{"compound": "Na5C4S2", "space_group": "Cmcm, No. 63", "method": "DFT-r2SCAN", "logarithmic mean energy of the phonons that couple [meV]": 48.8, "London penetration depth without defects in r2SCAN [nm]": 84, "coherence length without defects in r2SCAN [nm]": 185, "spread of the superconducting gap over the Fermi surface in r2SCAN [%]": 91, "product of λ and the phonons' mean square energy in r2SCAN [meV²]": 4752}
{"compound": "Hg3O", "space_group": "P3121, No. 152", "method": "r²SCAN+D4", "formation energy [eV/atom]": -0.19}
{"compound": "Be4AlPSe4(310) surface", "space_group": "Cmc21, No. 36", "method": "DFT-r2SCAN", "surface energy [J/m2]": 0.53}
{"compound": "MgZn3O4(210) surface", "space_group": "Pmn21, No. 31", "method": "DFT-r2SCAN", "surface energy [J/m2]": 1.20}
{"compound": "K2SnSi3O9·H2O", "space_group": "P21/c, No. 14", "method": "DFT-HSE06", "calculated band gap [eV]": 5.99}
{"compound": "La2Hf2O5S2", "space_group": "I4/mmm, No. 139", "method": "DFT-r2SCAN", "shear modulus [GPa]": 57, "Young's modulus [GPa]": 150}
{"compound": "NiGeSe", "space_group": "P213, No. 198", "method": "DFT-r2SCAN", "formation energy [eV/atom]": -0.29}
{"compound": "LiY3ZnAs4", "space_group": "R3m", "method": "r²SCAN+rVV10", "bulk modulus [GPa]": 77}
{"compound": "Ta2Si2P5", "space_group": "R3m", "method": "r²SCAN+rVV10", "density [g/cm³]": 5.76, "energy above competing phases [meV/atom]": 59, "cohesive energy [eV/atom]": 5.40, "states at Fermi level [per eV per atom]": 0.36}
{"compound": "Tc2Ru2C", "space_group": "P63/mmc, No. 194", "method": "DFT-r2SCAN", "magnetic moment [μB/atom]": 0.00}
{"compound": "Tl2Ag2HgZn3As4Se12", "space_group": "P1, No. 1", "method": "DFT-r2SCAN", "lattice thermal conductivity along a at 300 K by the Boltzmann equation in r2SCAN [W/(m K)]": 0.23, "lattice thermal conductivity along b at 300 K by the Boltzmann equation in r2SCAN [W/(m K)]": 0.26, "lattice thermal conductivity along c at 300 K by the Boltzmann equation in r2SCAN [W/(m K)]": 0.37, "free path beyond which half of the heat is carried at 300 K by the Boltzmann equation in r2SCAN [nm]": 11.4, "mean lattice thermal conductivity with one isotope of each element at 300 K by the Boltzmann equation in r2SCAN [W/(m K)]": 0.29, "share of the heat-carrying phonons' scattering that is by four-phonon collisions at 300 K by the Boltzmann equation in r2SCAN [%]": 22.9}
{"compound": "CuBS", "space_group": "R3m, No. 160", "method": "DD-r²SCANH with spin-orbit coupling", "excess of the least direct gap over the band gap by DD-r2SCANH [eV]": 0.23}
{"compound": "Ni5Si3", "space_group": "Amm2", "method": "DFT-r2SCAN", "volume [Å³/atom]": 11.7}
{"compound": "Al5Si3", "space_group": "Imma, No. 74", "method": "DFT-r2SCAN", "volume [Å³/atom]": 17.6}
{"compound": "Sc2WO6", "space_group": "P2/c, No. 13", "method": "r²SCANh", "magnetic moment [μB/atom]": 0.00}
{"compound": "V3O7", "space_group": "C2/c, No. 15", "method": "r²SCAN+U", "remark": "the magnetic order is undecided", "largest atomic moment [μB]": 0.71, "magnetisation [T]": 0.10, "lead of parallel spins over the best other order [meV per magnetic atom]": 0.0}
{"compound": "Be2Ge3O8(010) surface", "space_group": "Pmn21, No. 31", "method": "DFT-r2SCAN", "surface energy [J/m2]": 0.62}
{"compound": "Sr2Fe2O5(010) surface", "space_group": "Pbam, No. 55", "method": "DFT-r2SCAN", "surface energy [J/m2]": 1.08}
{"compound": "Ta3NbC4", "space_group": "Cmmm, No. 65", "method": "DFT-r2SCAN", "magnetic moment [μB/atom]": 0.00}
{"compound": "GdYH2O2", "space_group": "P4/nmm", "method": "DFT-r2SCAN", "shear modulus [GPa]": 68, "Young's modulus [GPa]": 172}
{"compound": "Ba2AgBi", "space_group": "Amm2, No. 38", "method": "DFT-HSE06", "calculated band gap [eV]": 0.00}
{"compound": "K3Zn7TlSn6Sb10", "space_group": "R3c, No. 161", "method": "DFT-HSE06", "calculated least direct gap [eV]": 0.85, "density [g/cm³]": 5.41, "energy above competing phases [meV/atom]": 35}
{"compound": "La2Bi2Th5O10", "space_group": "I4/mmm, No. 139", "system": "temperature: 300", "method": "DFT-r2SCAN", "mean lattice thermal conductivity with one isotope of each element at 300 K by the Boltzmann equation in r2SCAN [W/(m K)]": 6.17, "share of the heat-carrying phonons' scattering that is by four-phonon collisions at 300 K by the Boltzmann equation in r2SCAN [%]": 6.0, "free path beyond which half of the heat is carried at 300 K by the Boltzmann equation in r2SCAN [nm]": 21.0}
{"compound": "Mg19BeSe20", "space_group": "P3m1, No. 156", "method": "DFT-HSE06", "calculated band gap [eV]": 0.80}
{"compound": "Ni3PdPt2O9", "space_group": "P-3, No. 147", "method": "r²SCAN+U", "formation energy [eV/atom]": -0.90}
{"compound": "MgBeTe2", "space_group": "Pna21, No. 33", "method": "DFT-HSE06", "volume [Å³/atom]": 27.6}
{"compound": "V11RuSi4", "space_group": "I-42m, No. 121", "system": "spin-orbit: if heavy", "method": "linear response in r²SCAN", "electron-phonon coupling λ": 0.87}
{"compound": "Mg3B5C", "space_group": "P-62m", "system": "spin-orbit: if heavy", "method": "DFT-r2SCAN", "resistivity at 300 K of a square wire 8 nm wide in r2SCAN, with any correction for spin-orbit coupling [μΩ cm]": 19.5}
{"compound": "Ta3C", "space_group": "Immm", "method": "r²SCAN, with independent particles", "film's extinction coefficient k at 248 nm": 2.21, "film's refractive index n at 248 nm": 2.37}
{"compound": "Y3Te2I", "space_group": "P-3m1, No. 164", "method": "r²SCAN+rVV10", "volume [Å³/atom]": 29.6}
{"compound": "LiTaN2", "space_group": "I-42d", "system": "(100) surface", "method": "DFT-r2SCAN", "surface energy [J/m2]": 1.71}
{"compound": "MoBO3", "space_group": "R-3c", "method": "DFT-r2SCAN", "mean linear thermal expansion at 300 K in the full quasi-harmonic approximation by r2SCAN [10⁻⁶/K]": 3.5, "share of the positive part of the expansion at 300 K that modes with a negative Grüneisen parameter cancel, by r2SCAN [%]": 7}